First-principles data

Calculations on Si2H6 adsorbed on bare MgO(100) (coverage 0.71 per nm², intact) with r2SCAN+rVV10 (remark: not checked against measurements) yield an adsorption energy (negative if bound) of -0.52 eV.
Calculations on an isolated pair of neutral Te and Os atoms (lowest electronic state found, spin-unrestricted) with scalar-relativistic MP2 (remark: unlike r2SCAN's) yield a net number of unpaired spins at a separation of 1.8 Å of 0.00 and a net number of unpaired spins at a separation of 2 Å of 4.
Calculations on a Cu monomer on Pd(110) with r2SCAN+rVV10 (remark: this method missed its lab check on barriers; the slab's magnetism may be an artefact) yield a lowest hopping diffusion barrier of 0.395 eV, a second-lowest directional hopping barrier for surface diffusion of 1.375 eV and an exchange diffusion barrier with a surface atom of 0.537 eV.
With r2SCAN+rVV10, we obtain for CH3F adsorbed on a bare TiN(100) slab (not dissociated, surface concentration 0.86E14 cm-2) (remark: the program warned about an electronic state) a deformation energy of the surface of 0.02 eV, an adsorbate distortion energy of 0.01 eV, an interaction energy of adsorbate and substrate frozen in their adsorbed geometries of -0.53 eV, a dispersion component of the adsorption energy from the nonlocal correlation functional of -0.18 eV, a zero-point energy change upon adsorption (ΔZPE) of 0.04 eV and a largest harmonic wavenumber of the adsorbed species of 3144 cm^-1.
Calculations on the S(N) defect in β-trisilicon tetranitride (charge -2, spin 1/2, on the N site with 3 Si at a mean 1.74 Å, about C1 symmetry, nucleus: Si with 4 N at 1.69 to 1.75 Å, 5.46 Å from the atom with the most spin) with HSE06 (remark: this charge is never the stable one; the isotropic part lacks core polarization) yield an A_iso(²⁹Si) of -18.1 MHz and a ²⁹Si anisotropic hyperfine parameter b (with A∥ = a + 2b) of -1.03 MHz.
With r2SCAN+rVV10, we obtain for a C atom (bonded to 3 H and Al, and to Rh of the surface) of intact adsorbed AlMe2(OiPr) on bare Rh(111) slab (coverage 1.01 × 10¹⁴ cm⁻²) (remark: partly dissociated, with a bond stretched by over 18%; at best metastable, as a reacted form is lower) a shortest C-H bond distance of 1.09 Å, a maximum bond distance r_max(C–H) of 1.11 Å, a C-Al bond distance of 2.33 Å, a carbon–rhodium bond distance to the surface of 2.14 Å and a vertical distance above the highest heavy atom of the adsorbate-free surface of 2.2 Å.
Calculations on HF-induced splitting of SiH2(GeH3)-GeH3 (SiGe model cluster) at its Si–Ge bond under aqueous conditions (3 additional explicit water molecules, 1 M etchant, associative mechanism) with ωB97M-V/SMD//B3LYP-D4 (remark: this method missed its lab check; ωB97M-V's barriers for Ge and SiGe are far above those from measured etch rates) yield an activation free energy at 25 °C (largest rise from the reactants or any earlier minimum) of 91.3 kJ mol⁻¹, a log₁₀(k_TST/s⁻¹) per bond (25 °C, [etchant] = 1 M) of -3.2 and a log_10 of the per-bond second-order Eyring rate constant (M⁻¹ s⁻¹) at 25 °C in the dilute limit of -3.2.
Calculations on tetragonal (P42/nmc) ZrO2 with Y on 9.38% of the cation sites and V on 9.38% of the cation sites (stress-free, one quasi-random Zr26Y3V3O64 cell) with LDA (remark: not checked against measurements) yield a ⟨ε_∞⟩ of 5.67.